Formula, Symmetry, Functional, Result
Ge2Hf3O16Si2Sn, Pmm2, MACE-MPA-0 (machine-learned potential), bulk elastic modulus 213 GPa
CoNiPt, Imm2, EAM (force field), V/N 12 Å3/atom